Formula & Space group & Theory & ΔH_f [eV per atom] \\
\hline
In₃Ga₄BSb₈ & P3m1 & PET-OMAD-S (machine-learned potential) & 0.1 \\